Calculated properties

Compound & Symmetry & System & Theory & Remark & Result \\
\hline
Ca2PdGa7 & P-4m2 & (1 0 0) surface plane & DFT-r2SCAN & - & surface energy 0.92 J/m² \\
MgCN2 & R-3m & temperature: 300 & DFT-HSE06 & - & lattice thermal conductivity in its best direction at 300 K by the Boltzmann equation in HSE06 26.23 W/(m K); mean lattice thermal conductivity with one isotope of each element at 300 K by the Boltzmann equation in HSE06 22.45 W/(m K); share of the heat-carrying phonons' scattering that is by four-phonon collisions at 300 K by the Boltzmann equation in HSE06 27.5 %; free path beyond which half of the heat is carried at 300 K by the Boltzmann equation in HSE06 19.6 nm; lattice thermal conductivity along a at 300 K by the Boltzmann equation in HSE06 19.50 W/(m K); lattice thermal conductivity along b at 300 K by the Boltzmann equation in HSE06 19.50 W/(m K) \\
MgSnP2 & I-42d & carriers: holes & a thermal average over PBEsol's bands (fitted to HSE06's, with spin-orbit coupling) & - & holes' conductivity mass on HSE06's bands 0.656 mₑ \\
Sc2TlP & R-3m & - & DFT-r2SCAN & without scattering by electrons; metallic, and in good metals electrons carry most of the heat; the lattice part leaves out scattering by electrons, so may be too high & lattice thermal conductivity along a at 300 K by the Boltzmann equation in r2SCAN 3.75 W/(m K); lattice thermal conductivity along b at 300 K by the Boltzmann equation in r2SCAN 3.75 W/(m K); lattice thermal conductivity along c at 300 K by the Boltzmann equation in r2SCAN 4.62 W/(m K); mean lattice thermal conductivity with one isotope of each element at 300 K by the Boltzmann equation in r2SCAN 4.04 W/(m K); lattice thermal conductivity in its best direction at 300 K by the Boltzmann equation in r2SCAN 4.62 W/(m K) \\
Ti2MnB2 & P4/mbm & (1 1 1) surface plane, spin polarisation off & DFT-r2SCAN & - & work function 4.17 eV \\
Mg8In & I4/mmm & (211) surface & DFT-r2SCAN & - & work function 3.73 eV \\
Ag2TeI4 & I4/m & (1 1 2) surface plane & r²SCAN+rVV10 & - & surface energy 0.23 J/m² \\
In6Sn & R-3 & (11-20) surface plane & DFT-r2SCAN & - & work function 3.96 eV \\